Calculated properties

crystal  symmetry  case  method  remark  result
amorphous SiO₂ surface model (OH coverage = 4.1 nm⁻²)  -  band of the antisymmetric Si-Cl stretch of Cl bonded to Si (3 modes per cell) at the reacting site after the step O-H* + Si2Cl6 → O-Si(SiCl3)Cl2* + HCl (SiCl3 = trichlorosilyl), 1.5 nm² cell  r2SCAN+rVV10  one small patch, and a learned potential made the glass; the product may have lower forms  mean length of the bonds involved in the stretch 2.036 Å; Cartesian interatomic force constant along the bond 15.8 eV/Å²
amorphous Al₂O₃ film surface with an areal OH density of 7.2/nm²  -  reaction O-H* + Mo(NMe2)4 → O-Mo(NMe2)3* + HNMe2 (Mo(NMe2)4 = tetrakis(dimethylamido)molybdenum) at a full inhibitor layer of acetylacetone (enol) (bound by Hacac + OH* → C5H7O2* + H2O; 3.6 per nm²), 1.11 nm² cell, gas at 10 Pa  transition-state theory on rev-vdW-DF2//r2SCAN+rVV10  not checked against measurements; a surface atom is drawn up, over an unknown barrier; an unconfirmed saddle; one patch of a glass that a learned potential made; the slab has a lower form; with estimated vibrations  Arrhenius activation energy of the reaction from the adsorbed state at 250 °C 3.15 eV; log10 k_fwd (k_fwd in s⁻¹, adsorbed reactant) at 250 °C -20.9; log10 of the reverse rate constant in s⁻¹ at 250 °C 5.2; log10 of the fraction of impinging molecules that react at 250 °C -35.0
adsorbed C atom on Si-terminated t-MoSi₂(112)  -  -  optB88-vdW//rev-vdW-DF2  the same calculation in rev-vdW-DF2 missed its lab check; the surface itself rearranges  E_form using CH₄ gas and H₂ gas as references 2.21 eV
amorphous InGaZnO_x (In/Ga/Zn molar ratio 2/1/2)  -  Ga atom (bonded to 5 O; 2.96 Å from the defect) at interstitial H (charge -1; as H on metal; nearest metals In at 1.8 Å, In at 2.0 Å, In at 3.0 Å, Ga at 3.0 Å and Zn at 3.2 Å)  LAK on r2SCAN geometries  such values missed their lab check; a learned potential made the glass; usually not the lowest form at this charge  ⁷¹Ga C_Q 26.1 MHz
LaRh2Ge2  I4/mmm  r2SCAN structure  DFT-HSE06  -  average Fermi velocity 7.35 ×10⁵ m/s
zinc-blende AlAs  F-43m  Mo on Al's site, charge +1, 2 unpaired electrons, no free-carrier scattering, 1e20 defects/cm³  PBEsol (partly with r2SCAN force constants) + T-matrix and Boltzmann transport  the same calculation in r2SCAN missed its lab check on dopants that give free carriers; leaves out scattering by the defect's spin or reorientation  lattice thermal conductivity at 300 K with defect scattering from the mass difference only 40.7 W/m·K
gas-phase silyl-transfer TS leading from the reactants MoO₂F₂ and SiH₂Cl₂ to the products MoO₂(SiHCl₂)F and HF  -  singlet path  ωB97X-D3(BJ)  -  breaking molybdenum–fluorine bond distance 2.11 Å; Mo–F Mayer BO (bond being broken) 0.39; breaking hydrogen–silicon bond distance 1.86 Å; H–Si Mayer BO (bond being broken) 0.28; length of the forming Mo–Si bond 2.74 Å; Mo–Si Mayer bond order (forming bond) 0.62
gas-phase silyl-transfer TS leading from the reactants WOCl₄ and SiH₂Cl₂ to the products WO(SiHCl₂)Cl₃ and HCl  -  singlet path  ωB97X-V  -  magnitude of ν_imag 967 cm^-1; d(W–H) of the additional bond between the reactants 1.99 Å; MBO(W–H) for the additional bond between reactants 1 and 2 0.20; Hirshfeld partial charge summed over the first reactant's atoms -0.06 e
an isolated pair of neutral Ti and Cd atoms  -  lowest electronic state found, head-on collision, by centre-of-mass energy  scalar-relativistic LDA  not checked against measurements  classical turning point at 1 eV 2.069 Å; classical turning point at 3 eV 1.899 Å; classical turning point at 10 eV 1.638 Å; classical turning point at 30 eV 1.367 Å; classical turning point at 100 eV 1.071 Å; classical turning point at 300 eV 0.824 Å
L12 NbRu3  Pm-3m  -  PBEsol + Boltzmann transport with electron-phonon scattering  the same calculation in r2SCAN missed its lab check on Hall coefficients for a constant mean free path  ordinary R_H (295 K, B → 0) 2.05 ×10⁻¹⁰ m³/C; lattice-scattering-limited Hall mobility at 295 K 17 cm²/(V s)
the gas-phase dissociative electron attachment e⁻ + TaF4(NHtBu) → TaF4 + NHtBu⁻  -  -  B2GP-PLYP-D3(BJ)//ωB97X-D3(BJ)  not checked against measurements  reaction threshold energy from thermochemistry at 0 K 3.46 eV
gaseous MoCl4  -  name: molybdenum tetrachloride  ωB97M-V without VV10//ωB97X-D3(BJ)  not checked against measurements  mean static electronic polarisability 15.2 Å^3